First-principles data

formula	system	theory	remark	energy change from the stoichiometric interface (relative to F2 at 0 K, uncorrected) [eV per F added]
a shorted capacitor of polar (Pca21) HfO2 (001) between Ti-ended TiN(111) electrodes	8 cation planes thick, rock-salt TiN strained to fit the film, abrupt single-domain model, polarization counted from cubic fluorite, with 1/2 F added for each outermost cation at its top interface, polarized toward the top interface	PBEsol on r2SCAN+rVV10 geometries	not checked against measurements; includes any change in the interface's reconstruction	-4.69